First-principles data

According to DFT-r2SCAN, trigonal Fe<sub>10</sub>Al<sub>6</sub>B (iron aluminum boride) (P-31m, #162) has a maximum local magnetic moment of 2.54 μB, a saturation magnetic polarisation J<sub>s</sub> of 1.30 T, an abs(P(E<sub>F</sub>)) of 49 % and a FM stabilisation energy against the most favourable competing order of 106 meV per magnetic atom.

At the DFT-r2SCAN level, the (001) surface of BaCu5Si3 (Cmcm) shows a workfunction of 2.50 eV.

At the G₀W₀@r2SCAN level, Sr5O4Te (Cmcm) shows a computed direct–fundamental quasiparticle gap difference (G₀W₀, electron–hole interaction neglected) of 0.04 eV.

At the DFT-r2SCAN level, tetragonal RbNi<sub>18</sub>Al<sub>12</sub>Te<sub>2</sub> (rubidium nickel aluminum telluride) (P4/mmm, #123) shows a ρ<sub>calc</sub> of 6.40 g/cm^3, an atomisation energy per atom of 4.58 eV/atom and a N(E<sub>F</sub>) of 0.479 per eV per atom.

At the DFT-r2SCAN level, the (191) surface of Nb3Rh11Cu4 (Cmmm) shows an E<sub>surf</sub> of 2.24 J m-2.

At the DFT-r2SCAN level, orthorhombic CaNiSb (calcium nickel antimonide) (Pnma, #62) shows a volume of 20.6 Å^3/atom.

According to r2SCANh, monoclinic HgAl<sub>16</sub>Sn<sub>7</sub>O<sub>32</sub> (mercury aluminum tin oxide) (Pm, #6) has an E<sub>f</sub> of -2.64 eV/atom.

According to DFT-r2SCAN, hexagonal intermetallic Y<sub>2</sub>Ni<sub>3</sub>Ga (P6<sub>3</sub>/mmc, #194) has a volume of 16.0 Å^3/atom.

As measured, Mg2SnS4 (orthorhombic, Pnma) has a density of 3.237 g/cm³ (single crystal, calculated from X-ray cell). At the r2SCAN+rVV10 level, tetragonal Mg<sub>2</sub>SnS<sub>4</sub> (magnesium tin sulfide) (P4<sub>1</sub>22, #91) shows a ρ<sub>calc</sub> of 3.29 g/cm^3, an E<sub>hull</sub> (compound itself excluded from the hull) of 18 meV per atom and an atomisation energy per atom of 3.93 eV/atom.

According to DFT-r2SCAN, tetragonal intermetallic Ni<sub>2</sub>IrPt (P4/mmm, #123) has a shear modulus μ of 115 GPa and an elastic modulus (E) of 301 GPa.

At the r2SCAN+rVV10 level, a neutral vacancy on the tellurium sublattice in orthorhombic Sr<sub>5</sub>Bi<sub>2</sub>Te<sub>2</sub> (strontium bismuth telluride) (Cmcm, #63) shows a total magnetic moment difference (cell with one vacancy minus perfect cell) of 0.00 μB.

At the DFT-r2SCAN level, the (211) surface of NaGaSe2 (I-42d) shows an E<sub>surf</sub> of 0.42 J m-2.

According to optB86b-vdW, the (001) surface of YGeTe (P4/nmm) has an E<sub>surf</sub> of 0.49 J m-2.

According to DFT-r2SCAN, hexagonal KTa<sub>3</sub>MoSi<sub>8</sub>N<sub>16</sub> (P-6m2, #187) has a net magnetization of 0.00 μB/atom.

At the DFT-r2SCAN level, orthorhombic Na<sub>2</sub>CrO<sub>4</sub>(110) (Cmcm, #63) (nonmagnetic calculation) shows an E<sub>surf</sub> of 0.38 J m-2.

According to the study of adsorption in HSE06 (starting from r2SCAN's structures), a (13-1) slab of monoclinic Ba<sub>4</sub>Sr<sub>2</sub>C<sub>9</sub> (barium strontium carbide) (C2/m, #12) has an O adsorption energy (HSE06) of -0.52 eV, a S adsorption energy (HSE06) of -1.82 eV and an oxygen adsorption energy minus sulfur adsorption energy with the HSE06 hybrid functional of 1.29 eV.

At the DFT-PBEsol level, orthorhombic intermetallic PdAl<sub>3</sub>(131) (Cmcm, #63) shows a workfunction of 4.33 eV.

At the DFT-r2SCAN level, cubic Mn<sub>5</sub>As<sub>4</sub> (manganese arsenide) (P-43m, #215) shows an E<sub>f</sub> of -0.33 eV/atom.

According to DFT-r2SCAN, the helium interstitial in monoclinic GdTi<sub>4</sub>C<sub>2</sub>O<sub>4</sub> (P2/c, #13) has a He binding energy (one added atom) of -0.50 eV, a relaxation volume of one He interstitial of 1.8 Å3 and a M<sub>tot</sub>(host cell + one He atom) − M<sub>tot</sub>(host cell) of 0.00 μB.

According to r2SCAN+rVV10, CsRbHf4Zr4N10 (Pmc21) has a bulk modulus K of 175 GPa.

At the DFT-r2SCAN level, orthorhombic Co<sub>4</sub>GeB(001) (Pnma, #62) shows an E<sub>ad</sub> of H using r²SCAN of -0.64 eV, an E<sub>ad</sub> of Cl using r²SCAN of -1.51 eV and a r²SCAN adsorption energy difference ΔE_H* − ΔE_Cl* of 0.87 eV.

According to r2SCAN+rVV10, tetragonal intermetallic Na<sub>26</sub>Mg<sub>26</sub>RhBi<sub>25</sub> (P4, #75) (nonmagnetic calculation) has an E<sub>f</sub> of -0.48 eV/atom.

According to r2SCAN+rVV10, trigonal Rb<sub>2</sub>Ba<sub>4</sub>O<sub>5</sub> (rubidium barium oxide) (P-3m1, #164) has a shear modulus μ of 20 GPa and an elastic modulus (E) of 50 GPa.

At the DFT-HSE06 level, orthorhombic Ga<sub>2</sub>SiSe (Pna2<sub>1</sub>, #33) shows a computed bandgap energy of 1.49 eV.

At the the study of adsorption in HSE06 (starting from r2SCAN+rVV10's structures) level, the (110) surface of CaCuSbS3 (Pmn21) (slab: large) shows an energy of adsorption of CO from the Heyd–Scuseria–Ernzerhof (HSE06) functional of -0.54 eV.

According to DFT-r2SCAN, orthorhombic Na<sub>2</sub>CuP (sodium copper phosphide) (Pnma, #62) has a ρ<sub>calc</sub> of 2.65 g/cm^3 and an atomisation energy per atom of 2.77 eV/atom.

At the r2SCAN+rVV10, without spin-orbit coupling, averaged at 300 K, over all directions level, LiDyO2 (R-3m) shows a mean hole effective mass m<sub>h</sub>* of 2.08 m₀.

At the DFT-r2SCAN level, KLa2AuO5 (P4/mbm) shows a ρ<sub>calc</sub> of 6.88 g/cm^3, an E<sub>hull</sub> (compound itself excluded from the hull) of -7 meV per atom and an atomisation energy per atom of 5.38 eV/atom.

At the DFT-r2SCAN level, Cs4La7Th5Ge10Se14 (P1) shows a net magnetization of 0.00 μB/atom.

At the derived from a search for surface states (r2SCAN+rVV10) level, orthorhombic Ag<sub>2</sub>MgSn<sub>2</sub>Cl<sub>8</sub> (silver magnesium tin chloride) (Pnn2, #34) shows a semilocal E<sub>g</sub>(surface)/E<sub>g</sub>(bulk) of 100 %.

At the r2SCAN+D4 level, trigonal Sb<sub>9</sub>Te(0001) (P-3m1, #164) shows a workfunction of 5.13 eV.

At the r2SCAN+rVV10 level, orthorhombic Tl<sub>2</sub>CS<sub>3</sub>(311) (Cmcm, #63) shows an E<sub>surf</sub> of 0.24 J m-2.